Formula	Symmetry	Theory	Formation energy [eV atom⁻¹]
Pt$_4$Mo$_3$Nb$_3$W$_6$	Fmm2	PET-OMAD-S (machine-learned potential)	-0.08